{"formula": "hexagonal germania", "case": "(H(i)–Hf(Ge)) defect complex, charge 0, spin 1/2, about C1 symmetry, nucleus: Ge with 4 O at 1.76 to 2.18 Å, with the most spin", "xc": "HSE06 hybrid DFT", "remark": "this charge is never the stable one", "e²qQ/h of ⁷³Ge [MHz]": 25.0, "η_Q": 0.59, "∫(ρ↑ − ρ↓) dV over the atom's Voronoi cell [electrons]": 0.430, "s-projected spin magnetization within the atom's PAW sphere [electrons]": 0.157, "p-projected spin magnetization within the atom's PAW sphere [electrons]": 0.123, "atomic d spin population ρ_d (PAW sphere) [electrons]": 0.012}